DFT results

When NaH3 (C2/m, no. 12) is calculated with r2SCAN with spin–orbit coupling, the valence spin splitting is 0.00 meV, the valence spin splitting coefficient α is 0.00 eV Å, the conduction spin splitting is 0.00 meV and the conduction spin splitting coefficient α is 0.00 eV Å.

We ran r2SCAN with spin–orbit coupling on K3CrO3F3 (R3, no. 146) and found that its valence spin splitting is 4 meV and its conduction spin splitting is 0.00 meV.

We ran r2SCAN with spin–orbit coupling on AlSbSe3 (Cmc21, no. 36) and found that its valence spin splitting is 65 meV, its conduction spin splitting is 20 meV and its conduction spin splitting coefficient α is 0.42 eV Å.

When BaNiS2 (Cmcm) is calculated with r2SCAN with spin–orbit coupling, the valence spin splitting is 0.00 meV, the valence spin splitting coefficient α is 0.00 eV Å, the conduction spin splitting is 0.00 meV and the conduction spin splitting coefficient α is 0.00 eV Å.